Simulation summary

According to r2SCAN+rVV10, amorphous 37.4Bi2O3·47.3TiO2·15.3Nb2O5 (remark: a learned potential made the glass) has a density of 6.686 g/cm^3, an E of 71.6 GPa, a mean cationic coordination number ⟨CN⟩ of 5.65, an average bond distance of 2.134 Å and an energy of formation from the elements of -2.37 eV/atom. According to r2SCAN+rVV10, amorphous Ge20As7S39Te34 (remark: a learned potential made the glass) has a density of 4.089 g/cm^3, an E of 18.0 GPa, a mean number of nearest neighbours of 2.50, an average bond distance of 2.418 Å and an energy of formation from the elements of -0.109 eV/atom. At the r2SCAN+rVV10 level, amorphous Ta50Ti44Bi6 oxide (remark: a learned potential made the glass) shows a density of 6.293 g/cm^3, an E of 97.7 GPa, a mean cationic coordination number ⟨CN⟩ of 5.57, an average bond distance of 1.969 Å and an energy of formation from the elements of -3.05 eV/atom. At the r2SCAN+rVV10 level, amorphous (ZnO)0.8(SnO2)0.2 (remark: a learned potential made the glass) shows a density of 5.867 g/cm^3, an E of 99.0 GPa, a mean cationic coordination number ⟨CN⟩ of 4.51, an average bond distance of 2.004 Å and an energy of formation from the elements of -1.61 eV/atom. According to r2SCAN+rVV10, amorphous As15Sb35Te50 (remark: a learned potential made the glass) has a density of 5.749 g/cm^3, an E of 21.5 GPa, a mean number of nearest neighbours of 2.71, an average bond distance of 2.824 Å and an energy of formation from the elements of 0.0402 eV/atom. At the r2SCAN+rVV10 level, amorphous Ta66Ti19Zr15 oxide (remark: a learned potential made the glass) shows a density of 6.690 g/cm^3, an E of 104 GPa, a mean cationic coordination number ⟨CN⟩ of 5.80, an average bond distance of 1.986 Å and an energy of formation from the elements of -3.15 eV/atom. At the r2SCAN meta-GGA level, amorphous Fe76Co10B14 (remark: a learned potential made the glass) shows a density of 7.556 g/cm^3, a mean number of nearest neighbours of 12.3, an average bond distance of 2.494 Å and an energy of formation from the elements of 0.0509 eV/atom. According to r2SCAN+rVV10, amorphous Si69B31 oxide (remark: a learned potential made the glass) has a density of 2.145 g/cm^3, an E of 54.2 GPa, a mean cationic coordination number ⟨CN⟩ of 3.69, an average bond distance of 1.556 Å and an energy of formation from the elements of -2.86 eV/atom. At the r2SCAN meta-GGA level, amorphous Co80B14C6 (remark: a learned potential made the glass) shows a density of 8.390 g/cm^3, a mean number of nearest neighbours of 11.9, an average bond distance of 2.399 Å and an energy of formation from the elements of 0.116 eV/atom. According to r2SCAN meta-GGA, amorphous Ca56La24Zr20 (remark: a learned potential made the glass) has a density of 3.257 g/cm^3, a mean number of nearest neighbours of 12.2, an average bond distance of 3.750 Å and an energy of formation from the elements of 0.168 eV/atom. At the r2SCAN meta-GGA level, amorphous Fe77B23 (remark: a learned potential made the glass) shows a density of 7.304 g/cm^3, a mean number of nearest neighbours of 12.1, an average bond distance of 2.453 Å and an energy of formation from the elements of 0.0160 eV/atom. According to r2SCAN meta-GGA, amorphous Fe51B32Co17 (remark: a learned potential made the glass) has a density of 7.323 g/cm^3, a mean number of nearest neighbours of 11.9, an average bond distance of 2.384 Å and an energy of formation from the elements of -0.0360 eV/atom. At the a learned potential level, amorphous Ge19As13Se47.6S20.4 shows a density of 3.594 g/cm^3, a number density (ρ_N) of 31.99 atoms/nm³ and a mean number of nearest neighbours per atom of 2.515. According to r2SCAN+rVV10, amorphous Si0.72B0.22Ca0.06O0.452N0.918 (remark: a learned potential made the glass) has a density of 2.591 g/cm^3, an E of 142 GPa, a mean cationic coordination number ⟨CN⟩ of 3.85, an average bond distance of 1.734 Å and an energy of formation from the elements of -1.58 eV/atom. According to r2SCAN+rVV10, amorphous 70.9Ga2O3·29.1HfO2 (remark: a learned potential made the glass) has a density of 6.040 g/cm^3, an E of 121 GPa, a mean cationic coordination number ⟨CN⟩ of 4.87, an average bond distance of 1.937 Å and an energy of formation from the elements of -2.33 eV/atom. According to r2SCAN meta-GGA, amorphous Co77P23 (remark: a learned potential made the glass) has a density of 8.002 g/cm^3, a mean number of nearest neighbours of 11.8, an average bond distance of 2.465 Å and an energy of formation from the elements of -0.133 eV/atom. According to r2SCAN+rVV10, amorphous 58Ta2O5·42Bi2O3 (remark: a learned potential made the glass) has a density of 8.182 g/cm^3, an E of 68.1 GPa, a mean cationic coordination number ⟨CN⟩ of 5.74, an average bond distance of 2.124 Å and an energy of formation from the elements of -2.47 eV/atom. At the r2SCAN+rVV10 level, amorphous Si45As6Se49 (remark: a learned potential made the glass) shows a density of 3.318 g/cm^3, an E of 29.1 GPa, a mean number of nearest neighbours of 2.97, an average bond distance of 2.326 Å and an energy of formation from the elements of -0.240 eV/atom. At the r2SCAN meta-GGA level, amorphous Mo55B40Ir5 (remark: a learned potential made the glass) shows a density of 9.305 g/cm^3, a mean number of nearest neighbours of 11.3, an average bond distance of 2.564 Å and an energy of formation from the elements of -0.108 eV/atom. At the r2SCAN+rVV10 level, amorphous Al40Si40Y20 oxynitride with 50% N (remark: a learned potential made the glass) shows a density of 3.559 g/cm^3, an E of 166 GPa, a mean cationic coordination number ⟨CN⟩ of 4.55, an average bond distance of 1.941 Å and an energy of formation from the elements of -2.27 eV/atom. At the r2SCAN+rVV10 level, amorphous Sb23As7Ge7Te63 (remark: a learned potential made the glass) shows a density of 5.752 g/cm^3, an E of 21.7 GPa, a mean number of nearest neighbours of 2.63, an average bond distance of 2.818 Å and an energy of formation from the elements of 0.0336 eV/atom. According to r2SCAN+rVV10, amorphous In62Zn38 oxide (remark: a learned potential made the glass) has a density of 6.444 g/cm^3, an E of 104 GPa, a mean cationic coordination number ⟨CN⟩ of 5.05, an average bond distance of 2.106 Å and an energy of formation from the elements of -1.69 eV/atom. According to r2SCAN meta-GGA, amorphous W50B39Ni11 (remark: a learned potential made the glass) has a density of 14.74 g/cm^3, a mean number of nearest neighbours of 11.3, an average bond distance of 2.530 Å and an energy of formation from the elements of 0.000846 eV/atom. According to a learned potential, amorphous Si0.81Ta0.19O1.275N0.547 has a density of 3.629 g/cm^3, a number density (ρ_N) of 72.33 atoms/nm³ and a mean cationic coordination number of 4.183.